Simulation summary

Q: What does r2SCAN+rVV10 give for SiH3Cl adsorbed on hydroxylated α-quartz SiO2(0001) with 9.7 geminal OH groups per nm² (coverage 0.70 per nm², intact) (remark: this method missed its lab check)?
A: The electronic adsorption energy ΔE_ads, exothermic negative is -0.31 eV.